Computed values

RbCdCl3 (rubidium cadmium trichloride) (Pnma, no. 62), oxygen-on-chlorine substitution, site 4c at 0.47 0.25 0.1
functional: r²SCAN+rVV10 with HSE06 band edges
zero phonon line (electron capture at charge 0): 2.98 eV
relaxation energy (electron capture at charge 0): 1.27 eV
mean phonon energy (electron capture at charge 0): 23 meV
lower bound on the Huang Rhys factor (electron capture at charge 0): 54.9
classical barrier to nonradiative capture (electron capture at charge 0): 0.58 eV
emission peak if radiative (electron capture at charge 0): 1.71 eV

Al4CdAs4S (R3m, no. 160), neutral vacant sulfur site, S-rich
functional: r2SCAN meta-GGA
formation energy: 3.21 eV

rhombohedral ferric fluoride
functional: r²SCAN+U
formation energy: -2.64 eV/atom
measured: formation enthalpy -1042.3 kJ/mol (298 K)

RbGe3As3 (Pnma, no. 62), sulfur-on-arsenic substitution, site 4c at 0.12 0.25 0.42
functional: r²SCAN+rVV10 with HSE06 band edges
zero phonon line (electron capture at charge 0): 0.65 eV
relaxation energy (electron capture at charge 0): 0.56 eV
mean phonon energy (electron capture at charge 0): 14 meV
lower bound on the Huang Rhys factor (electron capture at charge 0): 39.9
classical barrier to nonradiative capture (electron capture at charge 0): 0.00 eV

SnCoRh2 (I4/mmm, no. 139), (112) facet, SnCoRh2 termination above SnCoRh2
functional: r2SCAN meta-GGA
moment within spheres of topmost atoms (Co): 2.19 μB
moment within spheres of topmost atoms (Rh): 0.37 μB

Ga2Ca5As6 (Pbam, no. 55)
functional: r2SCAN meta-GGA
computed band gap: 0.38 eV

chalcopyrite Ga2AsP (I-42d), Ho on Ga's site, in the growth that favours it most
functional: r²SCAN with HSE06 band edges
formation energy with Fermi level at valence band top (charge 0): 2.27 eV
formation energy with Fermi level at valence band top (charge -1): 4.71 eV
formation energy with Fermi level at valence band top (charge -2): 6.82 eV

K6CoS4 (P63mc), (10-10) surface, ending in K over 2 K
functional: r²SCAN+rVV10
empty surface states below conduction bottom: 0.23 eV
tensile surface stress averaged over directions: 0.0 N/m

4H-SiC (P63mc), O on C's site next to Sc on Si's site
functional: HSE06 hybrid DFT
binding energy (positive if they attract) (Fermi level at the valence band's top): 2.04 eV
binding energy (positive if they attract) (Fermi level at mid-gap): 2.51 eV
binding energy (positive if they attract) (Fermi level at the conduction band's bottom): 1.84 eV
binding energy (positive if they attract) (between neutral defects): 4.00 eV

Hf3Ga2Sb (Pbcm), (010) surface, ending in Hf over Sb
functional: r2SCAN meta-GGA
outer atoms move out from slab middle (Hf): -0.26 Å

Zn2K3F7 (I4/mmm, no. 139), (100) facet, Zn2K3F7 termination above Zn2K3F7, from the bulk band edges
functional: r2SCAN meta-GGA
electron affinity: 1.31 eV

HfZrO4 (Pc), F on O's site next to a vacancy of Zr, an ordered alloy
functional: PBE0
remark: F_O–v_Zr(+1) can rearrange into a lower defect; the host may rearrange around F_O–v_Zr(+1); F_O–v_Zr can rearrange into a lower defect; v_Zr(0) can rearrange into a lower defect; the host may rearrange around v_Zr(0); v_Zr can rearrange into a lower defect
binding energy (positive if they attract) (F_O(+1) + v_Zr(0) → F_O–v_Zr(+1)): 0.54 eV